Calculated properties

With LDA, we obtain for the Ba-Ca compound Ba3Ca in Cmmm a mean density of states in a window of roughly ±0.2 eV centred on EF of 1.220 states/eV per atom.
Calculations on CeFeGe3 in I4mm with SCAN+rVV10 (remark: doubtful: the average over energy may be far from the value at the Fermi level itself, and can even change the other way) yield a mean density of states in a window of roughly ±0.2 eV centred on EF of 0.737 states/eV per atom.
With r²SCAN, we obtain for the Sc-Ru-Ag compound Sc3RuAg2 in P4/mmm (-1% uniaxial strain along [001]) a mean density of states in a window of roughly ±0.2 eV centred on EF of 0.580 states/eV per atom, an E_strain of 0.636 meV per atom and a uniaxial normal stress (compression negative) of -0.954 GPa.
Calculations on the Hg-Zn compound HgZn8 in I4/mmm with LDA yield a mean density of states in a window of roughly ±0.2 eV centred on EF of 0.319 states/eV per atom.
With PBEsol+SOC, we obtain for Rh3NiGa2 in Cmmm a mean density of states in a window of roughly ±0.2 eV centred on EF of 0.905 states/eV per atom, a maximum spin magnetic moment on a single atom of 0.498 μ_B and a highest atom-resolved orbital moment mL in absolute value of 0.051 μ_B.
Calculations on the Ta-Rh compound TaRh in P4/nmm with HSE06 yield a mean density of states in a window of roughly ±0.2 eV centred on EF of 0.571 states/eV per atom and an average vF of 5.646 10⁵ m/s.
Calculations on SrPbCu2As2 (strontium lead copper arsenide) in P-3m1 with PBEsol yield a mean density of states in a window of roughly ±0.2 eV centred on EF of 0.232 states/eV per atom, a G_VRH of 33.16 GPa, an aggregate Young's modulus Y (VRH) of 85.81 GPa, a C11 of 132.0 GPa, a C12 of 54.74 GPa and a C13 of 47.26 GPa.
With SG4, we obtain for Sc2ZrN (scandium zirconium nitride) in Immm a mean density of states in a window of roughly ±0.2 eV centred on EF of 0.881 states/eV per atom and an average vF of 2.770 10⁵ m/s.